a parallel bilayer of CdI2-type ZnI2 midway between AbC AbC and AbC BcA stacking (sites lettered from the bottom, anions in capitals) was studied in optB86b-vdW (remark: not checked against measurements; sensitive to the choice of valence shells), where its energy relative to AbC AbC stacking equals 17.48 meV per unit cell and its interlayer spacing between the facing atomic planes equals 3.622 Å.
A silicon–silicon defect pair (Si_B–Si_B) in cubic BN (charge +1, spin 1/2, about C2v symmetry, nucleus: N with 4 B at 1.57 to 1.58 Å, 2.93 Å from the atom with the most spin) was studied in HSE06, where its isotropic ¹⁴N hyperfine coupling a equals 8.55 MHz, its axial ¹⁴N hyperfine coupling b (A∥ = a + 2b) equals 0.76 MHz, its quadrupole coupling eQVzz/h of ¹⁴N equals 0.43 MHz, its field-gradient asymmetry η equals 0.05, its net spin on the atom (in its Voronoi cell) equals 0.018 electrons and its net s spin on the atom (in its PAW sphere) equals 0.003 electrons.
An O atom (bonded to 2 In and 1 Ga; 3.71 Å from the defect) at interstitial H (charge +1; as a hydroxyl; nearest metals Ga at 2.4 Å, In at 2.5 Å, Ga at 2.5 Å, Ga at 2.8 Å and Ga at 3.0 Å) in non-crystalline In–Ga–Zn oxide with [In]:[Ga]:[Zn] = 2:3:1 was studied in LAK on r²SCAN geometries (remark: such values missed their lab check; a learned potential made the glass; includes a lasting rearrangement of the glass), where its quadrupole coupling C_Q of ¹⁷O equals 5.79 MHz.
An In atom (bonded to 6 O; 3.66 Å from the defect) at interstitial H (charge +1; as a hydroxyl; nearest metals Ga at 2.4 Å, In at 2.6 Å, Ga at 2.7 Å, Ga at 2.7 Å and In at 3.2 Å) in non-crystalline In–Ga–Zn oxide with [In]:[Ga]:[Zn] = 3:2:1 was studied in r²SCAN (remark: not checked against measurements; a learned potential made the glass; without the cell's charged background, about 0.2 eV higher per unit of positive charge; with the core hole its sign may differ), where its initial-state In 1s binding-energy shift (relative to its element's mean in the defect-free film) equals 0.15 eV and its initial-state In 1s binding-energy shift (relative to the same atom without the defect) equals 0.08 eV.
polar orthorhombic (Pca21) HfO2 with Lu on 6.25% of the cation sites and compensating vacancies on 1.56% of the O sites (clamped to the polar phase's (111) plane at 0% biaxial strain, in its own lowest orientation, one quasi-random Hf30Lu2O63 cell) was studied in r²SCAN (remark: not checked against measurements), where its energy relative to the polar Pca21 film equals 0.0 meV per formula unit.
Vanadium (V, which isn't a vacancy) on Si's site in Si2N2O in Cmc21 (charge -2, spin 3/2, about C1 symmetry, nucleus: Si with 1 O at 1.64 Å and 3 N at 1.65 to 1.76 Å, 3.28 Å from the atom with the most spin) was studied in PBEsol on HSE06 geometries, where its net spin on the atom (in its Voronoi cell) equals 0.017 electrons.
Substitutional technetium on the zirconium site (Tc_Zr) in monoclinic ZrO2 in P21/c, no. 14 (net spin moment: 2 μB for charge -3, 1 μB for charge -4, metastable defect configuration for charge -3) was studied in DD-r²SCAN (remark: one charge is never the lowest (negative U)), where its transition level above valence band (-3/-4) equals 5.33 eV and its transition level below conduction band (-3/-4) equals 0.68 eV.
An iridium interstitial defect (Ir_i) in 4H-SiC (4H polytype, charge 0, spin 1/2, about C1 symmetry, nucleus: Ir with 3 C at 1.93 to 2.15 Å and 5 Si at 2.14 to 2.60 Å, part of the defect, 1.93 Å from the atom with the most spin) was studied in HSE06, where its net spin on the atom (in its Voronoi cell) equals 0.257 electrons, its net s spin on the atom (in its PAW sphere) equals 0.011 electrons, its net p spin on the atom (in its PAW sphere) equals 0.005 electrons, its net d spin on the atom (in its PAW sphere) equals 0.247 electrons and its net f spin on the atom (in its PAW sphere) equals 0.001 electrons.
A Ga atom (with a share of the trapped electrons; neighbours O at 1.87, 1.88 and 1.91 Å; nearest metal In at 2.58 Å; 2.49 Å from the defect) at interstitial H (charge -1; as a hydroxyl; nearest metals Zn at 2.4 Å, Ga at 2.5 Å, Ga at 2.5 Å, Ga at 2.6 Å and Zn at 3.3 Å) in non-crystalline In–Ga–Zn oxide with [In]:[Ga]:[Zn] = 2:1:3 was studied in LAK ΔSCF on r²SCAN geometries (remark: not checked against measurements; a learned potential made the glass; metals trap two of the electrons, and in HSE06 such forms are almost never as stable as charge +1; includes a lasting rearrangement of the glass; without the cell's charged background, about 0.2 eV higher per unit of positive charge), where its core-level Ga 2p binding-energy shift (relative to its element's mean in the defect-free film) equals -0.39 eV.
A vacancy–beryllium defect pair (V_N–Be_Al) in AlN (total magnetic moment 0 μB for q = 0 and 1 μB for q = -1) was studied in HSE06 + one-dimensional multiphonon theory (remark: such values missed their lab check badly, and real capture can be far faster), where its direct multiphonon capture cross-section at 300 K (electron capture at charge 0) equals 4.5e-16 cm², its direct multiphonon capture cross-section at 150 K (electron capture at charge 0) equals 6.5e-16 cm², its direct multiphonon capture cross-section at 450 K (electron capture at charge 0) equals 3.6e-16 cm², its direct multiphonon capture coefficient at 300 K (electron capture at charge 0) equals 9.6e-09 cm³/s and its activation energy of the capture cross-section near 300 K (electron capture at charge 0) equals -0.01 eV.
Within GGA-PBEsol, the band of the symmetric N-C stretch of CH3 bonded to N (3 modes per cell) at the reacting site after the step O-H* + Hf(NMe2)4 → O-Hf(NMe2)3* + HNMe2 on MgO(111) with a bridging OH density of 13.1 nm⁻² (simulation cell of 0.9 nm²) (remark: the product may have lower forms) is found to have a mean length of the stretching bonds of 1.445 Å.
The reaction O-Si(SiCl3)Cl2* + H2O → O-SiCl2(OH)* + SiHCl3 (co-reactant's ligand exchange; following O-H* + Si2Cl6 → O-Si(SiCl3)Cl2* + HCl; the grafted Si is bonded to one O of the surface; SiCl3 = trichlorosilyl) on α-cristobalite SiO2(101) slab with 4.9 single Si–OH groups per square nanometer of surface (simulation cell of area 1.63 nm²) was studied in r²SCAN+rVV10 (remark: this method missed its lab check on barriers; a higher saddle may lie on the way; other bonds change too), where its activation barrier (from the adsorbed state) equals 1.81 eV, its transition-state energy (relative to the separated reactants) equals 1.13 eV and its reverse barrier (from the adsorbed products) equals 2.52 eV.
interstitial Cl in loosely packed, low-density amorphous InGaZnO4 (5.24 g/cm³) (average over sites) was studied in DD-PBE0 + transition-state theory with r²SCAN prefactors (remark: a learned potential made the glass; not checked against measurements; a lower hop is often missed; one hop doesn't show how mobile it is; leaves out hops that are too fast for the theory, which lowers the mean), where its log10 of the lowest-barrier hop's rate per second (charge -1, Cl moves to another place, at 100 °C) equals 2.6, its log10 of the lowest-barrier hop's rate per second (charge -1, Cl moves to another place, at 250 °C) equals 5.5 and its log10 of the lowest-barrier hop's rate per second (charge -1, Cl moves to another place, at 400 °C) equals 7.1.
Substitutional silicon on the oxygen site (Si_O) in rhombohedral LaAlO3 in R-3c, no. 167 was studied in DD-RSH-CAM (remark: a further charge may be stable), where its highest stable charge equals 6 e and its lowest stable charge equals -2 e.
A hydrogen–vacancy defect pair (H_i–V_Si) in beta-Si3N4 in P63/m, no. 176 (net spin moment: 0 μB for charge -1, 1 μB for charge -2, metastable defect configuration for charge -1) was studied in DD-r²SCAN (remark: a lower electronic state was found; one charge is never the lowest (negative U); such values missed their lab check), where its relaxation energy (charge -1, from the geometry of charge -2) equals 0.42 eV, its Huang Rhys factor (charge -1, from the geometry of charge -2) equals 5.4, its effective phonon energy (charge -1, along the -1/-2 configuration coordinate) equals 56 meV, its relaxation energy (charge -2, from the geometry of charge -1) equals 0.52 eV, its Huang Rhys factor (charge -2, from the geometry of charge -1) equals 6.0 and its effective phonon energy (charge -2, along the -1/-2 configuration coordinate) equals 70 meV.
Platinum interstitial migration in cubic diamond (C) (path: the lowest for long-range travel, charge 0) was studied in r²SCAN, where its migration barrier equals 4.73 eV.
An O atom (bonded to 4 In at 2.11 to 2.43 Å) in amorphous InGaO_x (In/Ga = 2/1) (sample 7, generated by quenching, no defect introduced) was studied in r²SCAN (remark: such values missed their lab check; a learned potential made the glass), where its quadrupole coupling C_Q of ¹⁷O equals 2.83 MHz and its field-gradient asymmetry η equals 0.54.
An ordered monolayer of the thiol C18H38S (R-SH → RS* + ½ H2, R = octadecyl) on bare Ni(111) substrate (1-molecule cell, 4.81 molecules/nm²) was studied in rev-vdW-DF2 (remark: this kind of calculation missed its lab check), where its monolayer thickness (from the uncoated surface's top atom to the molecules', not counting H) equals 20.5 Å.
Within BEEF-vdW on rev-vdW-DF2 geometries, an ordered monolayer of the carboxylic acid C19H38O2 (R-COOH → RCOO* + ½ H2, R = octadecyl) on bare Co(0001) substrate (1-molecule cell, 4.76 molecules/nm²) (remark: not checked against measurements; uncertain by about 0.2 μB) is found to have a change in the ferromagnetic slab's spin moment on coating of 0.0 μB per molecule.
Within RPBE on rescaled rev-vdW-DF2 geometries, outward diffusion of N at the Rh(100) surface (the most weakly bound atom of an adsorbed layer of 10.4 N atoms/nm² (6 per cell), with the others left on the surface, from its most stable site 2.15 to 4.3 Å deep to that up to 2.15 Å deep) (remark: not checked against measurements; a whole plane shifted sideways, so it may depend on the slab's size) is found to have an overall barrier (without zero-point energy) of 0.69 eV.
Within transition-state theory with Eckart tunneling on r²SCAN-D4//ωB97X-D3(BJ), the gas-phase abstraction SiCl(CH3)3 + CF3 → SiCl(CH2)(CH3)2 + CHF3 is found to have a log10 of the rate constant in cm³ molecule⁻¹ s⁻¹ (100 °C, high-pressure limit) of -16.4, a log10 of the rate constant in cm³ molecule⁻¹ s⁻¹ (200 °C, high-pressure limit) of -15.9, a log10 of the rate constant in cm³ molecule⁻¹ s⁻¹ (300 °C, high-pressure limit) of -15.6 and a log10 of the rate constant in cm³ molecule⁻¹ s⁻¹ (400 °C, high-pressure limit) of -15.3.
Within rev-vdW-DF2, bond cleavage in CH2CHCH2* yielding CH2CHCH* and H* on the Co/Si-terminated (100) facet of CoSi decorated with Si adatoms at 13.7 nm⁻² (A = 1.17 nm²) (remark: this method missed its lab check on clean surfaces' barriers; the surface itself rearranges; the layer rearranges into a higher form than its reference, and a lower one may exist) is found to have an energy of the transition state less that on the clean surface, both relative to the gas of 0.40 eV.
gaseous AlMe2(NSi2H6) (name: (disilylamido)dimethylaluminium) was studied in G0W0@ωB97X-D3(BJ)//ωB97X-D3(BJ) (remark: not checked against measurements), where its binding energy of occupied level 8 (counted from the highest, with levels of like energy grouped) equals 13.3 eV, its binding energy of occupied level 9 (counted from the highest, with levels of like energy grouped) equals 14.0 eV, its binding energy of occupied level 10 (counted from the highest, with levels of like energy grouped) equals 14.6 eV, its binding energy of occupied level 11 (counted from the highest, with levels of like energy grouped) equals 17.3 eV, its binding energy of occupied level 12 (counted from the highest, with levels of like energy grouped) equals 18.2 eV and its binding energy of occupied level 13 (counted from the highest, with levels of like energy grouped) equals 22.0 eV.
Within LDA, polar orthorhombic (Pca21) Hf0.5Zr0.5O2 ((101) epitaxial film, biaxial strain of 0%, alloy modelled by one Hf16Zr16O64 SQS, spatially uniform switching via a tetragonal structure) (remark: the same calculation in r2SCAN+rVV10 missed its lab check; real films switch at far lower fields) is found to have an intrinsic coercive field from the path's steepest slope (forward) of 15.2 MV/cm and an intrinsic coercive field from the path's steepest slope (backward) of 15.1 MV/cm.